DFT results

amorphous InGaZnO4, O atom (bonded to 2 In and 2 Ga at 1.87 to 2.26 Å), defect-free, quenched sample 8 by HSE06 on r2SCAN geometries (remark: such values missed their lab check; a learned potential made the glass) => ¹⁷O quadrupole coupling C_Q (eQV_zz/h) 1.89 MHz
addition MoO₂F₂(g) + SiH₄(g) → MoO(SiH₃)(OH)F₂(g) by PW6B95-D3(BJ)//ωB97X-D3(BJ) (remark: not checked against measurements) => ΔH‡ (298 K, singlet path, vs. separated reactants) 159.9 kJ mol⁻¹
rearranged form of amorphous Si3N4 with F and NH, one impact of a neutral 25 eV Ar atom, incident along the normal, aimed at a point 0.1 Å from the highest Si atom, on a line that passes 0.69 Å from F 0.6 Å above the top and 0.10 Å from Si 0.8 Å below the top, slab at 0 K, depths below the host's highest atom, negative above it by r2SCAN molecular dynamics (remark: one trajectory, not a mean; a learned potential made the glass) => slab kinetic energy at 290.2 fs 5.72 eV
otherwise Cl-terminated Si(001)-(2×1), reaction SiCl2(g) → SiCl2* (addition to dangling bonds; the Si atom bridges the two sites) at the two atoms of one dimer (bare Si and bare Si), 2.36 nm² cell by r2SCAN+rVV10 (remark: one of the step's bonds has already formed) => ZPE correction to the adsorption energy of the unreacted adsorbed state 0.06 eV
zirconium trialuminide (Al₃Zr) (#139), Al vacancy defect, D023 structure by PBEsol (remark: the same calculation in r2SCAN missed its lab check on diffusion in compounds) => E_f,eff (300 °C, stoichiometric composition) 1.62 eV
gaseous SiBrI⁺, doublet, cation of: bromoiodosilylene by ωB97X-D3(BJ) => harmonic normal-mode frequency no. 1 of 3 counted from the lowest 106 cm⁻¹, harmonic normal-mode frequency no. 2 of 3 counted from the lowest 367 cm⁻¹, harmonic normal-mode frequency no. 3 of 3 counted from the lowest 556 cm⁻¹
titanium disilicide (TiSi₂) (#70), freestanding 0.64 nm thick membrane with (001) surface orientation, made, with a the shortest axis and c the longest, 3 atomic layers, with 5.1 H atoms/nm² adsorbed in an ordered layer on the top face by RPBE on rescaled r2SCAN geometries => DOS(EF) normalised by the number of atoms in the conductor 0.557 states/(eV atom)
gaseous SiF(OH)⁺, doublet, cation of: fluoro(hydroxo)silicon by ωB97X-D3(BJ) => harmonic normal-mode frequency no. 1 of 6 counted from the lowest 302 cm⁻¹, harmonic normal-mode frequency no. 2 of 6 counted from the lowest 408 cm⁻¹, harmonic normal-mode frequency no. 3 of 6 counted from the lowest 618 cm⁻¹, harmonic normal-mode frequency no. 4 of 6 counted from the lowest 947 cm⁻¹, harmonic normal-mode frequency no. 5 of 6 counted from the lowest 1136 cm⁻¹, harmonic normal-mode frequency no. 6 of 6 counted from the lowest 3798 cm⁻¹
NH2NH adsorbed on Mo(110) precovered with 12.5 NH per nm², 1.12 nm² cell by r2SCAN+rVV10//rev-vdW-DF2 (remark: the same calculation in rev-vdW-DF2 missed its lab check on clean surfaces) => formation energy relative to NH₃(g) and H₂(g) 1.12 eV, change in adsorption energy relative to the clean surface (positive = weaker binding) 1.47 eV
wurtzite-type Al₀.₆₇Sc₀.₃₃N containing Hf at 6.25% of cation sites and charge-balancing cation vacancies at 2.08% of cation sites, stress-free, one quasi-random Al28Sc16Hf3N48 cell, single domain by r2SCAN (remark: the same calculation in r2SCAN+rVV10 missed its lab check) => 33 component of the piezoelectric strain tensor d 25.0 pm/V, 31 component of the piezoelectric strain tensor d -8.8 pm/V, 15 component of the piezoelectric strain tensor d -1.9 pm/V, substrate-clamped piezoelectric response d33,f along c 13.34 pm/V
La-doped rocksalt Ga₀.₇₅Sc₀.₂₅N with 4.17% of the cation sites substituted, stress-free, one quasi-random Ga34Sc12La2N48 cell by r2SCAN+rVV10 => N effective coordination number 4.4, average bond length of N 2.069 Å
isolated system of one neutral magnesium atom and one neutral cesium atom, lowest electronic state found, spin-unrestricted by scalar-relativistic r2SCAN => excess of α over β electrons at an interatomic distance of 3.5 Å 1, excess of α over β electrons at an interatomic distance of 3.75 Å 1
gaseous Zr(tBu)Cl3⁻, doublet, anion of: (tert-butyl)trichlorozirconium by ωB97X-D3(BJ) => Zr Hirshfeld charge 0.39 e, t-butyl Hirshfeld charge -0.37 e, lowest net atomic charge on Cl from Hirshfeld population analysis -0.36 e, maximum Hirshfeld atomic charge q_max(Cl) -0.33 e, Hirshfeld spin population on the Zr atom 0.82, Hirshfeld spin population on the tert-butyl ligand 0.06
Ta(NH2)Cp adsorbed on N-terminated ε-TaN(10-11) by rev-vdW-DF2 => Bader charge on the adsorbate (net) 0.12 e, work function change upon adsorption at one adsorbate per 1.12 nm² -0.72 eV, highest-frequency harmonic mode of the adsorbate 3392 cm⁻¹
amorphous phase of In-Ga-Zn-O with 3:1:1 cation stoichiometry, O atom (neighbours Zn at 1.95 Å (which has 4 O), Zn at 1.96 Å (4 O), Zn at 2.05 Å (4 O), In at 2.23 Å (6 O); 2.9 Å from the defect) at an O vacancy (charge +2; the missing O was bonded to 2 In and 2 Zn; nearest metals In at 2.0 Å, Zn at 2.3 Å, Zn at 2.3 Å, In at 3.0 Å and Zn at 3.4 Å), 1 eV broadening, energy scale calibrated to ZnO's measured peak by r2SCAN with half a core hole (remark: not checked against measurements; a learned potential made the glass; includes a lasting rearrangement of the glass) => oxygen K-edge photoabsorption cross section at peak 1 of 4 1.49 Mb, X-ray absorption cross-section σ at the 2nd of 4 O K-edge peaks 1.01 Mb, O K-edge XAS peak height (absolute cross section, 3rd of 4 peaks) 0.51 Mb, σ_peak (O K-edge, peak 4 of 4) 0.56 Mb
gaseous GeI4, name: germanium tetraiodide by r2SCAN-D4//ωB97X-D3(BJ) (remark: not checked against measurements) => adiabatic IP (cation undergoes rearrangement) 8.94 eV, EA (adiabatic) 2.88 eV
nitrogen-on-oxygen substitutional defect in amorphous indium-gallium-zinc oxide (In:Ga:Zn molar ratio of 10:1:1), at an O site originally bonded to In at 2.09 Å, In at 2.15 Å, In at 2.18 Å, Fermi level at the conduction band minimum, against ½N2 and ½O2 by DD-PBE0 (remark: a learned potential made the glass; not checked against measurements, and a related check on crystals missed; one site in one model) => E_form, charge state +1 5.43 eV, E_form, charge state -1 4.00 eV
amorphous HfO₂ with 6.7×10¹⁴ OH/cm², reaction O-H* + MoO2Cl2 → O-MoO2Cl* + HCl at a full inhibitor layer of butylphosphonic acid (bound by BuPO3H2 + OH* → PC4H10O3* + H2O; 3.3 per nm²), less one molecule per cell,, 1.19 nm² cell by HSE06-D3(BJ)//r2SCAN+rVV10 (remark: not checked against measurements; one patch of a glass that a learned potential made) => ΔETS (vs. separated reactants) -0.32 eV, activation barrier from the adsorbed state 0.94 eV, TS energy on the inhibited surface relative to that on the uninhibited surface, each at its best site 0.83 eV, reaction energy before product desorption, relative to the separated reactants -0.66 eV, E(separated products) − E(separated reactants) -0.63 eV
bare TiN(100) versus amorphous SiO2 with 4.1 OH per nm², initial uptake of (2,4-dimethylpentadienyl)(ethylcyclopentadienyl)ruthenium after the inhibitor acetylacetone (enol) (100 Pa; a layer with a one-molecule gap in each cell wherever it stays), precursor at 10 Pa by transition-state theory on r2SCAN+rVV10 (no better than guessing on published processes) (remark: this method missed its lab check on sticking probabilities; first steps on ideal surfaces, not a film's selectivity; one patch of a glass that a learned potential made; the limits are for a further step that takes 1 s or no time; the slab has a lower form; this approach missed its lab check on selectivity; uptake on SiO2 is rough; uptake on TiN(100) may be too low) => lower limit of the base-10 logarithm of the rate of uptake on TiN(100) relative to that on SiO₂ at 150 °C -58.2, log10 of the TiN(100)/SiO₂ uptake rate ratio, upper limit, at 150 °C -50.5
CaF2(111), top Ca atom (originally bonded to 7 F) carrying 2 hfac (the surface has 2 F fewer), 1.52 nm² cell by r2SCAN+rVV10 => Ca Bader charge 1.70 e, Q_Bader(ligands, total) -1.76 e, outward displacement Δz of the calcium atom 0.20 Å, minimum Ca-surface bond length 2.31 Å, number of surface bonds retained by the Ca atom 5
gas-phase dissociative ionization e⁻ + GeH3(tBu) → GeH2(tBu) + H⁺ + 2 e⁻ by PBE0-D3(BJ)//ωB97X-D3(BJ) (remark: not checked against measurements) => reaction threshold energy from thermochemistry at 0 K 17.09 eV
polar orthorhombic HfO₂ with both Sn substitution (3.12% of cation sites) and uncompensated O-site vacancies (1.56% of O sites), stress-free, one quasi-random Hf31SnO63 cell, uniform polarization reversal through the tetragonal structure by PBEsol (remark: not checked against measurements) => ferroelectric switching energy barrier 71.3 meV per formula unit, ΔE(reversed − initial), same dopant site occupancy 28.3 meV per formula unit, c-axis spontaneous polarization, half the polarization change on switching 50.1 μC cm⁻²
gaseous As(OH)2, name: dihydroxoarsenic by ωB97M-V//ωB97X-D3(BJ) (remark: not checked against measurements) => VIE 7.79 eV, adiabatic ionization energy 7.46 eV, VEA 0.22 eV, EA (adiabatic) 0.78 eV, anion vertical electron detachment energy (VEDE) 1.03 eV
amorphous indium-gallium oxide (1:5 In:Ga), In atom (with a share of the trapped electrons; neighbours O at 2.19, 2.24, 2.25 and 2.55 Å; nearest metal Ga at 2.64 Å; 3.01 Å from the defect) at interstitial H (charge -1; as a hydroxyl; nearest metals Ga at 2.5 Å, In at 2.5 Å, Ga at 2.5 Å, Ga at 2.8 Å and In at 2.9 Å) by r2SCAN ΔSCF (remark: not checked against measurements; a learned potential made the glass; metals trap two of the electrons, and in HSE06 such forms are almost never as stable as charge +1; without the cell's charged background, about 0.2 eV higher per unit of positive charge) => core-electron binding energy shift ΔCEBE of In 3d from the In mean in the defect-free film -0.44 eV